Computed values

At the DFT-PBEsol level, AuPb (P21/m) shows a mean distance from the Pb site to its 6 nearest neighbours of 3.027 Å.
According to DFT-PBEsol, CsAuH3 (#139) has a volume of 17 Å³ per atom.